rev-vdW-DF2 run on AlH(CH3)2Cl adsorbed on the Al/Rh termination of RhAl(110) (remark: this method missed its lab check; a bond is so stretched that an adsorbate may be little more than its pieces; some starts fell apart, so it may be short-lived) finished: formation energy (against Al(s), CH4(g), HCl(g) and H2(g)) = -1.96 eV
r2SCAN run on Re (space group P6_3/mmc, no. 194), Rh replacing Re at the I_2 fault, (0001) plane, (remark: this method missed its lab check) finished: change in the fault energy per 1% of sites (estimated for a dilute random solution) = 14.6 mJ/m²